Simulation summary

Task: estimate the optB86b-vdW on r2SCAN geometries result for silver diffusing by the vacancy mechanism in Os [No. 194] (Os-site substitutional–vacancy pair, vacancy also on the Os site) (remark: not checked against measurements).
Answer: migration barrier within the (001) plane 3.05 eV, E_m (3D), upper bound 3.21 eV, highest saddle-point energy for solute jumps, relative to the most stable solute–vacancy pair 1.53 eV and binding energy of the solute–vacancy pair (positive values mean binding) 0.52 eV

Q: What does r²SCAN give for a pair of substitutional silicon (replacing ruthenium) and interstitial oxygen atoms in Ru [No. 194] (supercell, N_sites = 96) (remark: not checked against measurements; only an order of magnitude, with no vibrational entropy)?
A: The equilibrium log₁₀[c_pair/(c_1 c_2)] in dilute solution at 100 °C (c_1 and c_2 for unpaired atoms, all concentrations per host atom) is 17.9 and the equilibrium log₁₀[c_pair/(c_1 c_2)] in dilute solution at 400 °C (c_1 and c_2 for unpaired atoms, all concentrations per host atom) is 9.9.

Task: estimate the HSE06 on r2SCAN geometries result for a Zn atom (bonded to 4 O; 2.64 Å from the defect) at interstitial H (charge -1; as a hydroxyl; nearest metals Zn at 2.4 Å, Zn at 2.5 Å, Zn at 2.6 Å, Zn at 2.8 Å and In at 3.3 Å) in amorphous In-Zn oxide (In:Zn = 1:1) (remark: such values missed their lab check; a learned potential made the glass; it may ionize in a larger cell; metals trap two of the electrons, and in HSE06 such forms are almost never as stable as charge +1; the sign means little, as η is near 1).
Answer: ⁶⁷Zn NMR quadrupolar coupling parameter C_Q 13.9 MHz

Task: estimate the rev-vdW-DF2//r2SCAN+rVV10 result for the reaction Hf* + 4 F* + 2 H2O(g) → Hf vacancy + HfF2(OH)2(g) + 2 HF(g) at a top Hf atom (originally bonded to 6 F) on HfF4(100) (1.52 nm² cell) (remark: r2SCAN+rVV10 missed its lab check on which materials etch).
Answer: overall reaction energy, normalised to the number of atoms removed 3.69 eV